[SevenNet-0 (machine-learned potential)] Ba₂MgO₂I₂ (space group I4/mmm): Voigt–Reuss–Hill shear modulus = 9.30 GPa, modulus of elasticity (Hill average) = 22.98 GPa, stiffness matrix element C11 = 54.70 GPa, stiffness matrix element C12 = 27.40 GPa, stiffness matrix element C13 = 3.57 GPa, stiffness matrix element C33 = 8.83 GPa
[r2SCAN] Sr4ZnO5 (space group I4/mmm): CBM effective mass = 0.44 m0